DFT (r2SCAN) run on V3O7 (C2/m) (remark: the magnetic order is undecided) finished: net magnetic moment μ = 0.10 μ_B/atom
DFT (r2SCAN) run on RbNa₉Pt₁₄Cu₅Au (C2/m, #12) finished: net magnetic moment μ = 0.00 μ_B/atom
DFT (r2SCAN) run on ZrAu₄Al₂ (I4/mmm, #139) (remark: the magnetic order is undecided) finished: net magnetic moment μ = 0.05 μ_B/atom
hybrid DFT (HSE06) run on SrSi₄O₉ (Ama2, #40) finished: net magnetic moment μ = 0.00 μ_B/atom
DFT (r2SCAN) run on LaNb₃O₆ (P6₃22, #182) finished: net magnetic moment μ = 0.00 μ_B/atom
r2SCAN+rVV10 run on GaVCl₃ (R3c, #161) finished: net magnetic moment μ = 0.00 μ_B/atom
r2SCAN+rVV10 run on InPO4 (Imma) finished: net magnetic moment μ = 0.00 μ_B/atom
DFT (r2SCAN) run on Ga₈Ge (Fmmm, #69) finished: net magnetic moment μ = 0.00 μ_B/atom
DFT (r2SCAN) run on MgRhCuSn (F4̄3m, #216) finished: net magnetic moment μ = 0.00 μ_B/atom
DFT (r2SCAN) run on Hf₇SnO₁₅ (P2₁, #4) finished: net magnetic moment μ = 0.00 μ_B/atom
DFT (r2SCAN) run on Nb₂ReNi₉ (C2/m, #12) finished: net magnetic moment μ = 0.00 μ_B/atom
DFT (r2SCAN) run on 2H-MoTe2 (P63/mmc) finished: net magnetic moment μ = 0.00 μ_B/atom